Simulation summary

We ran r2SCAN+rVV10 with HSE06 band edges on monolayer W0.75Mo0.25S2 stacked on monolayer ZrS2 (remark: this method failed a lab check: barrier for holes) and found that its valence-band offset (ZrS2 minus W0.75Mo0.25S2) is -0.989 eV.
When monolayer WS2 stacked on monolayer MoSeS is calculated with r2SCAN+rVV10 with HSE06 band edges (remark: this method failed a lab check: barrier for holes), the valence-band offset (MoSeS minus WS2) is -0.445 eV.
When MoSi2N4 on HfNI is calculated with r2SCAN+rVV10 with HSE06 band edges (remark: this method failed a lab check: barrier for holes), the valence-band offset (HfNI minus MoSi2N4) is 0.786 eV.
When PtTe2 on WTeS is calculated with r2SCAN+rVV10 with HSE06 band edges (remark: this method failed a lab check: barrier for holes), the valence-band offset (WTeS minus PtTe2) is -1.355 eV.
We ran r2SCAN+rVV10 with HSE06 band edges on monolayer MoSeS stacked on monolayer SnSe2 (remark: this method failed a lab check: barrier for holes) and found that its valence-band offset (SnSe2 minus MoSeS) is -0.227 eV.
We ran r2SCAN+rVV10 with HSE06 band edges on WSeTe on WSe2 (remark: this method failed a lab check: barrier for holes) and found that its valence-band offset (WSe2 minus WSeTe) is -0.539 eV.
When monolayer PtSeS stacked on monolayer ZrNI is calculated with r2SCAN+rVV10 with HSE06 band edges (remark: this method failed a lab check: barrier for holes), the valence-band offset (ZrNI minus PtSeS) is 1.262 eV.
We ran r2SCAN+rVV10 with HSE06 band edges on SnS on arsenene (remark: this method failed a lab check: barrier for holes) and found that its valence-band offset (arsenene minus SnS) is -0.532 eV.
When monolayer WSTe stacked on monolayer MoTeSe is calculated with r2SCAN+rVV10 with HSE06 band edges (remark: this method failed a lab check: barrier for holes), the valence-band offset (MoTeSe minus WSTe) is -1.060 eV.
We ran r2SCAN+rVV10 with HSE06 band edges on WTeS on PdSe2 (remark: this method failed a lab check: barrier for holes) and found that its valence-band offset (PdSe2 minus WTeS) is 0.053 eV.
When monolayer SnS2 stacked on monolayer MoSeS is calculated with r2SCAN+rVV10 with HSE06 band edges (remark: this method failed a lab check: barrier for holes), the valence-band offset (MoSeS minus SnS2) is 1.071 eV.
When monolayer PbI2 stacked on monolayer W0.5Mo0.5Te2 is calculated with r2SCAN+rVV10 with HSE06 band edges (remark: this method failed a lab check: barrier for holes), the valence-band offset (W0.5Mo0.5Te2 minus PbI2) is 1.876 eV.
We ran r2SCAN+rVV10 with HSE06 band edges on MgAl2Se4 on WSi2N4 (remark: this method failed a lab check: barrier for holes) and found that its valence-band offset (WSi2N4 minus MgAl2Se4) is -0.340 eV.
We ran r2SCAN+rVV10 with HSE06 band edges on monolayer TiNBr stacked on monolayer MoS2 (remark: this method failed a lab check: barrier for holes) and found that its valence-band offset (MoS2 minus TiNBr) is 0.729 eV.
We ran r2SCAN+rVV10 with HSE06 band edges on monolayer GeI2 stacked on monolayer HfSe3 (remark: this method failed a lab check: barrier for holes) and found that its valence-band offset (HfSe3 minus GeI2) is 0.568 eV.
When SbI3 on GeBi2Te4 is calculated with r2SCAN+rVV10 with HSE06 band edges (remark: this method failed a lab check: barrier for holes), the valence-band offset (GeBi2Te4 minus SbI3) is 1.085 eV.